Computed values

The band of the bend of OH bonded to Si (mixed with the motion of the slab's own bonds; the higher in wavenumber of 2 such; 2 modes per cell) at the reacting site before the step O-H* + SiMe3Cl → O-SiMe2Cl* + CH4 on alpha-cristobalite SiO₂ (101) surface carrying 4.9 × 10¹⁴ single silanols/cm² (1.6 nm² supercell) was studied in r2SCAN+rVV10 (remark: such values missed their lab check in r2SCAN+rVV10), where its intensity-weighted band center in the harmonic approximation equals 980 cm^-1.